First-principles data

formula, symmetry, case, method, remark, vibrational frequency below which modes carry 50% of the phonon heat flux [THz], phonon MFP Λ at κ_cum/κ_L = 50% [nm]
4H-SiC, P63mc, "Mn on C's site, 4H polytype, quasi-cubic (k) C site, charge +2, 3 unpaired electrons, Mn relaxed off the site, like an interstitial beside a vacancy, no free-carrier scattering, 1e20 defects/cm³, 300 K, relaxation-time approximation", HSE06 (partly with r2SCAN force constants) + T-matrix and Boltzmann transport, "the same calculation in r2SCAN missed its lab check on dopants that give free carriers; the defect's scattering is probably a little low; leaves out scattering by the defect's spin or reorientation; from a small supercell, whose images affect the defect strongly", 2.1, 2400